DFT results

Compound & System & Functional & Result \\
\hline
pristine Ru(0001) & reaction benzotriazole → C6H5N3* (with its ring open), supercell area of 1.01 nm² & r2SCAN+rVV10 & interatomic N–N distance at the TS for a bond that breaks 1.95 Å; lower limit of the transition-state imaginary frequency 289 cm-1; ZPE correction to the transition-state energy, relative to the separated reactants -0.18 eV \\
pristine W(110) & reaction triazole → C2H3N3* (with its ring open; triazole = 1,2,4-triazole), supercell area of 1.13 nm² & r2SCAN+rVV10 & interatomic N–N distance at the TS for a bond that breaks 1.90 Å; lower limit of the transition-state imaginary frequency 447 cm-1 \\